DFT results

## amorphous InGaZnO4 (cooled at 270 K/ps), O atom (bonded to 1 In and 2 Ga; 2.64 Å from the defect) at an O vacancy holding one H (charge -1; as H on metal; the missing O was bonded to 2 In and 2 Ga; nearest metals Ga at 2.1 Å, In at 2.4 Å, Ga at 2.4 Å, In at 2.8 Å and In at 3.2 Å)
LAK on r2SCAN geometries results
remark: such values missed their lab check; a learned potential made the glass; it may ionize in a larger cell; metals trap two of the electrons, and in HSE06 such forms are almost never as stable as charge +1; includes a lasting rearrangement of the glass
quadrupole coupling C_Q of ¹⁷O: 4.74 MHz